Computed values

| Compound | Symmetry | Method | Result |
|---|---|---|---|
| CuNCO | Pm | evGW0@r²SCAN | computed E_g^dir 2.274 eV; median energy of optical transitions 5.352 eV |
| RhGe2 | Fm-3m | LDA | DOS within ~0.2 eV of E_F 0.419 states/eV per atom; ⟨v_F⟩ 7.201 10⁵ m/s |